1. Y4AsPSe3 [P-6m2]: r²SCAN (remark: doubtful: the cell and its end members may not have kept one structure) excess enthalpy over a mechanical mixture of P-6m2 Y4As2Se3 and P-6m2 Y4P2Se3 -8.492 meV per atom